r2SCAN meta-GGA predicts that an In atom (neighbours O at 2.10, 2.13, 2.23 and 2.33 Å; nearest metal Ga at 2.91 Å; 1.97 Å from the defect) with the most spin in its sphere at an O vacancy (charge +1; the missing O was bonded to 2 In and 1 Ga; nearest metals Ga at 1.9 Å, In at 2.0 Å, In at 2.5 Å, Ga at 3.3 Å and In at 3.7 Å) in a-InGaZnO4 at a low density of 4.75 g/cm³ (remark: not checked against measurements; a learned potential made the glass; this method's Ga and In couplings were 30 to 70% too small in two measured radicals; the isotropic part lacks core polarization; this form is never the stable one in HSE06) has an isotropic ¹¹⁵In hyperfine coupling of 2467 MHz, a principal ¹¹⁵In hyperfine value (smallest in size) of 2398 MHz, a principal ¹¹⁵In hyperfine value (middle in size) of 2404 MHz and a principal ¹¹⁵In hyperfine value (largest in size) of 2600 MHz.
LAK on r2SCAN geometries gives an In atom (neighbours O at 2.08, 2.13, 2.13, 2.18, 2.25 and 2.49 Å; nearest metal Zn at 3.09 Å; 5.25 Å from the defect) at an O vacancy (charge +1; the missing O was bonded to 1 In and 2 Zn; nearest metals Zn at 1.8 Å, In at 2.1 Å, Zn at 2.5 Å, In at 3.5 Å and In at 3.5 Å) in amorphous indium zinc oxide with an atomic In:Zn ratio of 2:1 (remark: not checked against measurements; a learned potential made the glass; the isotropic part lacks core polarization; this form is never the stable one in HSE06) an isotropic ¹¹⁵In hyperfine coupling of 30.1 MHz, a principal ¹¹⁵In hyperfine value (smallest in size) of 28.7 MHz, a principal ¹¹⁵In hyperfine value (middle in size) of 28.8 MHz and a principal ¹¹⁵In hyperfine value (largest in size) of 32.8 MHz.
LAK on r2SCAN geometries predicts that an In atom (neighbours O at 2.09, 2.13, 2.19, 2.20, 2.23 and 2.29 Å; nearest metal Zn at 2.99 Å; 5.05 Å from the defect) at an O vacancy (charge +1; the missing O was bonded to 1 Ga and 2 Zn; nearest metals Ga at 1.9 Å, Zn at 2.1 Å, Zn at 2.5 Å, Zn at 3.2 Å and Ga at 3.3 Å) in In-Ga-Zn oxide (amorphous, 1:1:2 metal atomic ratio) (remark: not checked against measurements; a learned potential made the glass; the isotropic part lacks core polarization; this form is never the stable one in HSE06) has an isotropic ¹¹⁵In hyperfine coupling of 66.5 MHz, a principal ¹¹⁵In hyperfine value (smallest in size) of 63.1 MHz, a principal ¹¹⁵In hyperfine value (middle in size) of 63.5 MHz and a principal ¹¹⁵In hyperfine value (largest in size) of 72.9 MHz.
LAK on r2SCAN geometries predicts that an In atom (neighbours O at 2.11, 2.11, 2.12, 2.19 and 2.25 Å; nearest metal In at 3.14 Å; 2.17 Å from the defect) at an O vacancy (charge +1; the missing O was bonded to 3 In; nearest metals In at 1.7 Å, In at 2.2 Å, In at 2.3 Å, Ga at 3.1 Å and Zn at 3.4 Å) in In-Ga-Zn oxide (amorphous, 2:3:1 metal atomic ratio) (remark: not checked against measurements; a learned potential made the glass; the isotropic part lacks core polarization; this form is never the stable one in HSE06) has an isotropic ¹¹⁵In hyperfine coupling of 282 MHz, a principal ¹¹⁵In hyperfine value (smallest in size) of 264 MHz, a principal ¹¹⁵In hyperfine value (middle in size) of 267 MHz and a principal ¹¹⁵In hyperfine value (largest in size) of 315 MHz.
r2SCAN meta-GGA predicts that an In atom (neighbours O at 2.06, 2.14, 2.20 and 2.21 Å; nearest metal Ga at 2.97 Å; 1.89 Å from the defect) with the most spin in its sphere at an O vacancy (charge +1; the missing O was bonded to 1 In and 2 Ga; nearest metals Ga at 1.8 Å, In at 1.9 Å, Ga at 2.9 Å, In at 3.0 Å and Zn at 3.3 Å) in amorphous In-Ga-Zn oxide (In:Ga:Zn = 4:2:3) (remark: not checked against measurements; a learned potential made the glass; this method's Ga and In couplings were 30 to 70% too small in two measured radicals; the isotropic part lacks core polarization; this form is never the stable one in HSE06) has an isotropic ¹¹⁵In hyperfine coupling of 2762 MHz, a principal ¹¹⁵In hyperfine value (smallest in size) of 2686 MHz, a principal ¹¹⁵In hyperfine value (middle in size) of 2687 MHz and a principal ¹¹⁵In hyperfine value (largest in size) of 2911 MHz.
HSE06 on r2SCAN geometries predicts that an In atom (neighbours O at 2.06, 2.10, 2.18, 2.20, 2.28 and 2.41 Å; nearest metal Ga at 2.96 Å; 4.02 Å from the defect) at an O vacancy (charge +1; the missing O was bonded to 3 Ga; nearest metals Ga at 1.7 Å, Ga at 1.9 Å, Ga at 2.2 Å, Ga at 3.4 Å and Ga at 3.5 Å) in amorphous indium gallium oxide with an atomic In:Ga ratio of 1:5 (remark: not checked against measurements; a learned potential made the glass; this method's Ga and In couplings were 30 to 70% too small in two measured radicals; the isotropic part lacks core polarization; this form is never the stable one in HSE06) has an isotropic ¹¹⁵In hyperfine coupling of 65.0 MHz, a principal ¹¹⁵In hyperfine value (smallest in size) of 62.1 MHz, a principal ¹¹⁵In hyperfine value (middle in size) of 62.2 MHz and a principal ¹¹⁵In hyperfine value (largest in size) of 70.6 MHz.
r2SCAN meta-GGA gives an In atom (neighbours O at 2.04, 2.05, 2.11 and 2.14 Å; nearest metal Ga at 3.37 Å; 4.79 Å from the defect) at an O vacancy (charge +1; the missing O was bonded to 3 Ga; nearest metals Ga at 1.9 Å, Ga at 2.2 Å, Ga at 2.2 Å, Ga at 3.3 Å and In at 3.3 Å) in amorphous indium gallium oxide with an atomic In:Ga ratio of 1:1 (remark: not checked against measurements; a learned potential made the glass; it may ionize in a larger cell; this method's Ga and In couplings were 30 to 70% too small in two measured radicals; the isotropic part lacks core polarization; this form is never the stable one in HSE06) an isotropic ¹¹⁵In hyperfine coupling of 195 MHz, a principal ¹¹⁵In hyperfine value (smallest in size) of 192 MHz, a principal ¹¹⁵In hyperfine value (middle in size) of 193 MHz and a principal ¹¹⁵In hyperfine value (largest in size) of 201 MHz.
HSE06 on r2SCAN geometries gives an In atom (neighbours O at 2.09, 2.14, 2.16, 2.19 and 2.25 Å; nearest metal In at 3.24 Å; 4.52 Å from the defect) at an O vacancy (charge +1; the missing O was bonded to 1 In and 3 Zn; nearest metals In at 2.1 Å, Zn at 2.2 Å, Zn at 2.5 Å, Zn at 2.7 Å and Zn at 3.3 Å) in In-Ga-Zn oxide (amorphous, 3:1:1 metal atomic ratio) (remark: not checked against measurements; a learned potential made the glass; it may ionize in a larger cell; this method's Ga and In couplings were 30 to 70% too small in two measured radicals; the isotropic part lacks core polarization; this form is never the stable one in HSE06) an isotropic ¹¹⁵In hyperfine coupling of 182 MHz, a principal ¹¹⁵In hyperfine value (smallest in size) of 181 MHz, a principal ¹¹⁵In hyperfine value (middle in size) of 181 MHz and a principal ¹¹⁵In hyperfine value (largest in size) of 185 MHz.
r2SCAN meta-GGA gives an In atom (neighbours O at 2.01, 2.08, 2.18, 2.23 and 2.24 Å; nearest metal Zn at 2.93 Å; 5.02 Å from the defect) at an O vacancy (charge +1; the missing O was bonded to 1 In, 1 Ga and 2 Zn; nearest metals Zn at 1.8 Å, Zn at 1.8 Å, In at 2.6 Å, Ga at 2.9 Å and Zn at 3.5 Å) in In-Ga-Zn oxide (amorphous, 5:1:6 metal atomic ratio) (remark: not checked against measurements; a learned potential made the glass; it may ionize in a larger cell; this method's Ga and In couplings were 30 to 70% too small in two measured radicals; the isotropic part lacks core polarization; this form is never the stable one in HSE06) an isotropic ¹¹⁵In hyperfine coupling of 86.8 MHz, a principal ¹¹⁵In hyperfine value (smallest in size) of 83.9 MHz, a principal ¹¹⁵In hyperfine value (middle in size) of 84.1 MHz and a principal ¹¹⁵In hyperfine value (largest in size) of 92.6 MHz.
LAK on r2SCAN geometries gives an In atom (neighbours O at 2.03, 2.11, 2.11, 2.21 and 2.23 Å; nearest metal Ga at 2.97 Å; 4.57 Å from the defect) at an O vacancy (charge +1; the missing O was bonded to 2 In and 2 Ga; nearest metals In at 1.8 Å, Ga at 2.0 Å, In at 2.3 Å, Ga at 2.8 Å and Ga at 3.4 Å) in amorphous indium gallium oxide with an atomic In:Ga ratio of 2:1 (remark: not checked against measurements; a learned potential made the glass; it may ionize in a larger cell; the isotropic part lacks core polarization; this form is never the stable one in HSE06) an isotropic ¹¹⁵In hyperfine coupling of 115 MHz, a principal ¹¹⁵In hyperfine value (smallest in size) of 112 MHz, a principal ¹¹⁵In hyperfine value (middle in size) of 112 MHz and a principal ¹¹⁵In hyperfine value (largest in size) of 120 MHz.
LAK on r2SCAN geometries predicts that an In atom (neighbours O at 2.09, 2.12, 2.19, 2.24 and 2.33 Å; H at 2.07 Å; nearest metal Zn at 3.05 Å; 2.07 Å from the defect) at interstitial H (charge 0; as H on metal; nearest metals Zn at 1.7 Å, In at 2.1 Å, Zn at 2.6 Å, In at 2.8 Å and In at 3.0 Å) in amorphous In-Ga-Zn oxide (In:Ga:Zn = 2:1:1) (remark: a learned potential made the glass; the structure isn't a minimum in HSE06; the isotropic part lacks core polarization; this form is never the stable one in HSE06) has an isotropic ¹¹⁵In hyperfine coupling of -99.0 MHz, a principal ¹¹⁵In hyperfine value (smallest in size) of -80.0 MHz, a principal ¹¹⁵In hyperfine value (middle in size) of -106 MHz and a principal ¹¹⁵In hyperfine value (largest in size) of -109 MHz.
HSE06 on r2SCAN geometries gives an In atom (neighbours O at 2.06, 2.16, 2.16, 2.20 and 2.21 Å; nearest metal Zn at 2.99 Å; 4.58 Å from the defect) at an O vacancy (charge +1; the missing O was bonded to 2 In and 2 Zn; nearest metals Zn at 2.0 Å, In at 2.0 Å, In at 2.4 Å, Zn at 2.8 Å and In at 3.4 Å) in In-Ga-Zn oxide (amorphous, 2:1:3 metal atomic ratio) (remark: not checked against measurements; a learned potential made the glass; it may ionize in a larger cell; this method's Ga and In couplings were 30 to 70% too small in two measured radicals; the isotropic part lacks core polarization; this form is never the stable one in HSE06) an isotropic ¹¹⁵In hyperfine coupling of 71.5 MHz, a principal ¹¹⁵In hyperfine value (smallest in size) of 70.4 MHz, a principal ¹¹⁵In hyperfine value (middle in size) of 70.6 MHz and a principal ¹¹⁵In hyperfine value (largest in size) of 73.4 MHz.